In3Al2P2As3 in R3m was studied in rSCAN, where its hole mass (harmonic mean over directions) equals 0.209 m_e. Within GGA-PBE, ScBi2AlO6 in R3 (+2% biaxial strain in the (0001) plane) (remark: doubtful) is found to have a hole mass (harmonic mean over directions) of 2.404 m_e. Within GLLB-SC, HgPbSe$_2$ in P3m1 is found to have a hole mass (harmonic mean over directions) of 0.630 m_e. Within GGA-PBE, O$_6$SnTi$_2$ in C222 (remark: doubtful) is found to have a hole mass (harmonic mean over directions) of 2.701 m_e. Within GGA-PBEsol, LaNa$_2$O$_4$Y in C2/m (under uniaxial strain of -3% in the [100] direction, other dimensions fixed) is found to have a hole mass (harmonic mean over directions) of 1.422 m_e, an energy relative to the unstrained cell of 4.221 meV/atom and a uniaxial stress, positive in tension of -3.091 GPa. Within PBE+D3(BJ), Mo2Se3Te in Pmm2 (-0.75% biaxial strain in the (010) plane) is found to have a hole mass (harmonic mean over directions) of 0.732 m_e, an energy relative to the unstrained cell of 1.598 meV/atom and a mean in-plane stress, positive in tension of -1.536 GPa. Within LDA, Al$_4$SSe$_3$ in P3m1 (biaxially strained by +3% in the (0001) plane, cell otherwise fixed) is found to have a hole mass (harmonic mean over directions) of 0.423 m_e. Within LAK, GePbSSe in Pmc2$_1$ (biaxially strained by -1.5% in the (010) plane, cell otherwise fixed) (remark: doubtful: it relaxed to a cell whose proportions differ from the given one's by over 8%) is found to have a hole mass (harmonic mean over directions) of 1.072 m_e, an energy relative to the unstrained cell of 2.783 meV/atom and a mean in-plane stress, positive in tension of -1.080 GPa.